crystal; symmetry; case; functional; remark; result
MgMoN2; P63/mmc; start: r²SCAN; G0W0 from r2SCAN; -; "smallest direct quasiparticle gap from G0W0 on top of r2SCAN 2.24 eV; r2SCAN-based G0W0 direct–fundamental gap difference 0.95 eV"
Sr16Ca7AlVW7O48; P1; -; r2SCANh; -; mean atomic volume 13.5 Å^3/atom
Bi₃SbS₆; R3̄m; neutral point defect Va_Sb, under antimony-rich conditions; r2SCAN+rVV10; -; defect formation enthalpy ΔHf 2.26 eV
Rb2SrB3CN2; C2; -; r2SCAN+rVV10; -; compression modulus 40 GPa
GeSi35C36; P3m1; -; DFT (r2SCAN); -; mean atomic volume 10.4 Å^3/atom
Ta₂SbSe₂; P2₁/m; -; r2SCAN+rVV10; -; E_form -0.64 eV per atom
(101̄0)-oriented Rb₂Si₄O₉ surface; P6₃/m; -; DFT (r2SCAN); -; ionization energy 5.81 eV
(101̄0)-oriented Al₂WO₆ surface; P3̄1m; -; DFT (r2SCAN); -; E_surf 1.78 J m⁻²
Ti9O2N4; P-3c1; (11-22) surface; DFT (r2SCAN); -; work function φ 3.66 eV
YNi3Cu2; P6/mmm; (21-31) surface, no spin; DFT (r2SCAN); -; work function φ 4.18 eV
Ba2C3; Pnnm; -; DFT (r2SCAN); -; mean atomic volume 23.4 Å^3/atom
La₄AgCu₃O₄Se₄; P4̄2m; -; DFT (r2SCAN); -; net magnetization 0.00 μB per atom
KZnH₃; P2₁2₁2₁; -; hybrid DFT (HSE06); -; calculated band gap 5.15 eV
Cd₄(NO₃)F₇; Pcca; -; HSE06+D3; -; mean atomic volume 12.6 Å^3/atom
(0001)-oriented Zr₂Ru₃OsSi₂ surface; R3m; -; DFT (r2SCAN); may be polar; E_surf 2.64 J m⁻²
Sr4ThO4N; I4/mmm; -; r2SCAN+rVV10; -; E_form -2.74 eV per atom